Simulation summary

- intermediate formed when RhF6 undergoes gas-phase ligand exchange with Zn(C2H5)2 to yield Rh(C2H5)F5 and Zn(C2H5)F, quartet, whose only reacting bonds are the old Zn-C and the new Zn-F: ωB97X-D3(BJ) Zn–F distance (bond formed in the reaction) 1.80 Å, Zn-F Mayer bond order (bond formed by the reaction) 0.81